Calculated properties

compound & space group & system & method & remark & result \\
\hline
Si0.5Ge0.5(100)-(2×1), with one Cl on each dimer atom & - & etch step (*Ge)SiCl3 → *GeCl + SiCl2(g) (SiCl2 leaving; once the site has reacted with 2 Cl2), at the Si that starts bonded to Cl at 2.07, Cl at 2.07, Cl at 2.08, Cl at 2.69 and Ge at 2.55 Å, whose 2.07 Å bond breaks, whose 2.55 Å bond breaks, 1.22 nm² cell & r2SCAN+rVV10 & includes the strain of a crowded layer; one random arrangement of the alloy & dipole change Δμ per cell along the outward surface normal (TS minus starting surface) 0.05 e Å; transition-state Hirshfeld charge of the reacting germanium atom 0.10 e; transition-state Hirshfeld charge of the reacting silicon atom 0.19 e; transition-state Hirshfeld charge of the reacting chlorine atom -0.14 e \\
chlorine-passivated germanium (111) surface & - & reaction SiH4(g) + Cl* → SiH3* + HCl(g) (exchange with a surface group; the two bonds swap partners) at a surface Ge atom, cell cross-section 1.25 nm² parallel to the surface & transition-state theory on r2SCAN+rVV10 & not checked against measurements & log10 of the gas-surface reaction rate in s⁻¹ per free site at a reactant gas pressure of 1 Torr and 300 °C -17.7; log10 of the gas-surface reaction rate in s⁻¹ per free site at a reactant gas pressure of 1 Torr and 400 °C -14.6; log10 of the gas-surface reaction rate in s⁻¹ per free site at a reactant gas pressure of 1 Torr and 500 °C -12.4 \\
wurtzite AlN & - & phosphorus at the nitrogen position, orientation-averaged, 1E20 defects/cm3, defect charge +1 e, 1 unpaired e⁻, free-carrier scattering not included & HSE06 (partly with r2SCAN force constants) + T-matrix and Boltzmann transport & the same calculation in r2SCAN missed its lab check on dopants that give free carriers; the defect's scattering is probably a little low; leaves out scattering by the defect's spin or reorientation & suppression of the phonon thermal conductivity at room temperature 63 %; increase in inverse thermal conductivity at room temperature 5.0 m K/kW \\
the reaction Ti(N(CH3)2)2* + H* → Ti(N(CH3)2)* + HN(CH3)2* on Si-terminated C54-TiSi2(111) & - & - & rev-vdW-DF2 & the saddle is only one stage's, and another may be higher; DFT didn't follow the whole path & breaking Ti-N bond distance at the TS 2.04 angstrom; r(N···H) of the newly forming bond in the transition structure 1.50 angstrom; transition-state imaginary-mode wavenumber with immobile slab atoms, sign dropped 1173 cm^-1; net adsorbate charge at the transition state from Bader analysis 0.16 e; zero-point energy correction to the forward activation energy -0.07 eV \\
O vacancy near an interface of the HfO2/SiO2/Si(001) stack & - & 0.3 Å into the Si from interface 1, the upper (001) face of Si against SiO2, total charge 0, reaction: Si-Si + H2O → Si-OH + H-Si & RPBE & one path at one site in one model; not checked against measurements & forward activation energy 3.10 eV; Ea,rev 1.42 eV; energy change of the reaction (products minus reactants) 1.68 eV \\
a-In–Ga–Zn–O with cation ratio In:Ga:Zn = 1:1:4 & - & O atom (bonded to 1 In, 1 Ga and 2 Zn; 3.58 Å from the defect) at interstitial H (charge -1; as a hydroxyl; nearest metals Zn at 2.4 Å, Zn at 2.4 Å, Ga at 3.1 Å, In at 3.4 Å and Ga at 3.4 Å) & HSE06 on r2SCAN geometries & such values missed their lab check; a learned potential made the glass; metals trap two of the electrons, and in HSE06 such forms are almost never as stable as charge +1 & C_Q (e²qQ/h) of ¹⁷O -2.72 MHz \\
neutral Sb atom interacting with a neutral Ba atom in vacuum & - & lowest-energy state found, with respect to the isolated atoms & scalar-relativistic MP2 & not checked against measurements & pair interaction energy at an interatomic distance of 1.6 Å 36.98 eV; pair interaction energy at an interatomic distance of 1.8 Å 17.85 eV; pair interaction energy at an interatomic distance of 2 Å 8.369 eV; pair interaction energy at an interatomic distance of 2.2 Å 3.202 eV; pair interaction energy at an interatomic distance of 2.4 Å 0.686 eV; pair interaction energy at an interatomic distance of 2.6 Å -0.424 eV \\
Σ7 (111) twist grain boundary in diamond-cubic Si & - & - & DFT-HSE06 & from thin grains and few k-points, so it can be tenths of an eV off; may depend on the cell's size & theoretical band gap 1.56 eV; highest occupied state energy referenced to the bulk valence-band maximum 0.03 eV; lowest unoccupied state energy referenced to the bulk conduction-band minimum 0.44 eV \\
reaction Ir(CH2CHCHCH2)(Cp)* → Ir(cyclo[CCHCHCHCH])(CH2CHCHCH2)* + H* on Ir(211) & - & - & harmonic transition-state theory on r2SCAN+rVV10//rev-vdW-DF2 & the same calculation in rev-vdW-DF2 missed its lab check on barriers; the barrier may be far too high, as the path may not begin at the reactant's lowest pose; DFT didn't follow the whole path & log10 of the forward rate constant in s⁻¹ at 200 °C 2.5; log10 of the forward rate constant in s⁻¹ at 300 °C 4.4; log10 of the forward rate constant in s⁻¹ at 400 °C 5.7; log10(k_rev/s⁻¹) at 300 °C, per site at unit coverages -14.6; log10 of the reactive sticking coefficient at 300 °C 0.0 \\
WSi2 & I4/mmm & N_Si at the (110) stacking fault, fault vector 1/4[1-11] & PBEsol on r2SCAN geometries & not checked against measurements; a lower structure may be missing & segregation energy at the site closest to the fault plane (negative = bound) -0.705 eV \\
amorphous In-Ga-Zn oxide (In:Ga:Zn = 1:3:6) & - & O atom (bonded to 2 In, 1 Ga and 1 Zn; 3.84 Å from the defect) at interstitial H (charge +1; as a hydroxyl; nearest metals Zn at 2.5 Å, Zn at 2.5 Å, Zn at 2.5 Å, In at 2.6 Å and Zn at 3.1 Å) & DFT-r2SCAN & not checked against measurements; a learned potential made the glass; without the cell's charged background, about 0.2 eV higher per unit of positive charge; with the core hole its sign may differ & O 1s BE shift (initial state only) vs. mean O BE of the defect-free film -0.02 eV; initial-state O 1s core-level shift (CLS) from the same atom's binding energy in the pristine structure -0.01 eV \\
the aqueous equilibrium [TiO(OH)4]²⁻ + Cl⁻ + H⁺ ⇌ [TiO2Cl(OH)]²⁻ + 2 H2O & - & - & ωB97M-V/SMD//B3LYP-D4 with 12 explicit outer waters & not checked against measurements, and ωB97M-V/SMD's mean absolute error on binding constants is 1.8 log units & log Keq at 25 °C 0.2; standard Gibbs free energy change for the reaction at 25 °C -0.9 kJ/mol \\
O vacancy near the amorphous Al2O3/amorphous InGaZnO4 interface & - & d_int = 1.2 Å (in a-Al2O3, from interface #1) & TASK & one site in one model; one charge is only metastable; includes a wider rearrangement of the stack; a lower structure may be missing; the same calculation in HSE06 missed its lab check & thermodynamic transition level ε(+2/+1) relative to the valence band maximum of amorphous InGaZnO4 3.06 eV \\
Ru (0001), bare & - & reaction [CH3S]* + HfCl4 → Cl* + [CH3S]HfCl3 at a full inhibitor layer of methanethiol (bound by MeSH → CH3S* + ½ H2; 6.3 per nm²), 1.57 nm² supercell, gas pressure 10 Pa & transition-state theory on rev-vdW-DF2//r2SCAN+rVV10 & not checked against measurements; a higher saddle may lie on the way; from a constrained structure, not a true saddle; with estimated vibrations & Arrhenius activation energy of the reaction from the adsorbed state at 250 °C 0.66 eV; log10(k/s⁻¹) from the adsorbed state at 250 °C 6.8; lg of the reactive collision probability at the surface at 250 °C -10.5 \\
gas-phase dissociative electron attachment e⁻ + ZnEtF → ZnEt + F⁻ & - & - & PBE0-D3(BJ)//ωB97X-D3(BJ) & not checked against measurements & thermochemical threshold Eth(0 K) 2.09 eV \\
low-density non-crystalline InGaZnO4 (mass density 4.75 g/cm³) & - & O atom (bonded to 2 In and 1 Ga at 1.88 to 2.19 Å), defect-free, melt-quenched sample 4 & HSE06 on r2SCAN geometries & such values missed their lab check; a learned potential made the glass & C_Q (e²qQ/h) of ¹⁷O 4.95 MHz \\
atomic N adsorbed on Mo(110), with half a layer of O in threefold hollows (2×1) & - & surface coverage 0.89 /nm² & RPBE & - & d_min(N_ads-Mo_surf) 1.97 angstrom \\
additional ruthenium atom in the amorphous Si2N2O matrix & - & q = +3, EF = Eg/2 above the VBM, average of the lowest-energy sites of all cells & DD-PBE0 on r2SCAN geometries & not checked against measurements; a learned potential made the glass; the guest binds to a flaw of the glass in some cells & solution energy with a gas-phase Ru atom as reference 2.00 eV \\
a-Al2O3 slab with 7.2 surface OH per nm² & - & reaction O-H* + Si2H6 → O-SiH3* + SiH4, cell footprint 1.11 nm² & optB88-vdW//r2SCAN+rVV10 & not checked against measurements; one patch of a glass that a learned potential made; other bonds change too; the slab has a lower form & energy change of reaction from isolated reactants to adsorbed products -1.72 eV; reaction energy from the separated reactants to the separated products -1.37 eV; product desorption energy 0.35 eV \\
diamond (C) & - & substitutional nitrogen, charge +1, defect conc. 1E20 cm-3, w/o free-carrier scattering & HSE06 (partly with r2SCAN force constants) + T-matrix and Boltzmann transport & the same calculation in r2SCAN missed its lab check on dopants that give free carriers & LTC at room temperature with a 20 nm boundary MFP 76.7 W m⁻¹ K⁻¹; LTC at room temperature with a 100 nm boundary MFP 297 W m⁻¹ K⁻¹; LTC at room temperature with a 1000 nm boundary MFP 1070 W m⁻¹ K⁻¹ \\
a-InGaZnO (In:Ga:Zn = 1:3:2) with one O atom replaced by N & - & O site originally coordinated by three Ga at 1.86, 1.87 and 2.19 Å and one In at 2.30 Å & HSE06 (relaxed in HSE06) & a learned potential made the glass; not checked against measurements, and a related check on crystals missed; one site in one model; includes a lasting rearrangement of the glass & (1+/0) thermodynamic transition level below the conduction band edge 0.71 eV; (1+/1−) thermodynamic transition level above the valence band edge 1.77 eV; (1+/0) thermodynamic transition level above the valence band edge 2.13 eV \\
the gas-phase ion-pair formation e⁻ + ZrF4(C2H4) → ZrF3(C2H4)⁺ + F⁻ + e⁻ & - & - & r2SCAN-D4//ωB97X-D3(BJ) & not checked against measurements & thermochemical threshold Eth(0 K) 9.79 eV \\
(101) face of low cristobalite (SiO2) bearing 4.9 F atoms per nm² & - & etch step (*O)3SiF + H(g) → (*O)2SiHF + *O• (H• breaking the Si-O back bond, from the Si side), computational cell spanning 1.63 nm² in the surface plane & HSE06-D3(BJ)//r2SCAN+rVV10 with a CCSD(T) cluster correction & this method missed its lab check on barriers; a lower path may exist; semilocal DFT tends to lower or remove radicals' barriers; the saddle may be that of another motion & ΔE‡ relative to the adsorbed reactants 2.04 eV; ETS (relative to separated reactants) 2.03 eV; Ea,rev 0.02 eV; Ea,overall (largest value of later-state energy minus earlier-state energy) 2.04 eV \\
HCN adsorbed on Sc/Si-terminated ScSi(010) (axes c < a < b) & - & - & detailed balance with unit sticking on r2SCAN+rVV10//rev-vdW-DF2 & the same calculation in rev-vdW-DF2 missed its lab check on binding energies & log10 k_des (s⁻¹) at 200 °C -3.3; log10 k_des (s⁻¹) at 300 °C 0.1; log10 k_des (s⁻¹) at 400 °C 2.5 \\
orthorhombic Mo2NiB2 & - & r2SCAN-relaxed structure, a < b < c & r2SCAN + Boltzmann transport with a constant mean free path & this method missed its lab check; the bands' parts of the mean Hall coefficient nearly cancel, so unequal scattering could change even its sign & 295 K ordinary Hall coeff. (low field, B along a, − for electrons, + for holes) 3.88 ×10⁻¹⁰ m³/C; ordinary Hall effect (OHE) coefficient in a weak b-axis magnetic field at 295 K (negative for electrons) -5.10 ×10⁻¹⁰ m³/C; 295 K low-field ordinary Hall coefficient (B along c, electrons negative, holes positive) 3.44 ×10⁻¹⁰ m³/C; ordinary ⟨RH⟩ (295 K, B → 0, orientation average) 0.743 ×10⁻¹⁰ m³/C \\
3-layer stack of GaSe in AbbA CaaC AbbA stacking & - & stacking sequence read from the bottom up, capital letters denote anions & rev-vdW-DF2 with spin-orbit coupling & not checked against measurements & VBM relative to the vacuum level above (at 0.11 of the way from Γ to K) -5.500 eV; layer-projected weight of the valence band maximum (VBM) on layer 1 from the bottom 26 %; layer-projected weight of the valence band maximum (VBM) on layer 2 from the bottom 48 %; layer-projected weight of the valence band maximum (VBM) on layer 3 from the bottom 26 %; E_CBM(Γ) − E_vac (top side) -4.366 eV; contribution of layer 1 from the bottom to the conduction band minimum 31 % \\
antipolar orthorhombic (Pbca) ZrO2 with Al on 3.12% of the cation sites, Ga on 3.12% of the cation sites and compensating vacancies on 1.56% of the O sites & - & stress-free, one quasi-random Zr30AlGaO63 cell & DFT-PBEsol & not checked against measurements & theoretical band gap (counting any defect levels) 3.6 eV \\
orthorhombic SrBi2Ta2O9 & Cmc2_1 & indium at the strontium position, under the most favourable growth conditions for the dopant, Δμ_In = -1.26 eV and Δμ_Sr = -5.01 eV relative to the elemental phases & r2SCAN with HSE06 band edges + a polaron self-interaction correction & not checked against measurements & E_form at the VBM (q = 0) 1.78 eV \\
neutral Mn atom interacting with a neutral Nb atom in vacuum & - & spin-polarized (unrestricted), lowest state found & scalar-relativistic CCSD(T) & unlike r2SCAN's & difference between the numbers of majority- and minority-spin electrons at 0.4 Å 0.00 \\
cubic BP & - & nitrogen at the phosphorus position, charge state q = 0 & PBEsol (partly with r2SCAN force constants) + T-matrix and Boltzmann transport & the same calculation in r2SCAN missed its lab check & lattice contribution to the thermal conductivity at room temperature with 1 × 10¹⁷ defects per cm³ 495 W m⁻¹ K⁻¹; κ_lat(300 K) at a defect concentration of 1×10¹⁸ cm⁻³ 493 W m⁻¹ K⁻¹; phonon thermal conductivity at room temperature and a defect density of 1 × 10¹⁹ cm⁻³ 475 W m⁻¹ K⁻¹; κL at room temperature with 1 × 10²⁰ defects/cm³ 371 W m⁻¹ K⁻¹; lattice thermal conductivity at room temperature for a defect concentration of 1 × 10²¹ cm⁻³ 186 W m⁻¹ K⁻¹ \\
Ga,Nb-codoped polar orthorhombic HfO2 (Pca2₁) with 12.5% Ga and 12.5% Nb on the cation sites & - & stress-free, one SQS (Hf24Ga4Nb4O64), homogeneous switching, polar layers become spacers and spacers become polar & HSE06 on r2SCAN+rVV10 geometries & not checked against measurements; may be too low, as this method's own top may lie elsewhere & polarisation switching barrier 0.3 meV per formula unit \\
Ti-site Al in amorphous Ru50Ti50 & - & mean of the per-site values & PBEsol on r2SCAN geometries & not checked against measurements; a learned potential made the glass; only 1 site gave a value; sites were chosen for an easy hop of the host's atom & attractive interaction energy with a neighbouring Ti vacancy (negative if repulsive) 0.07 eV; migration barrier into a neighboring Ti vacancy 1.09 eV \\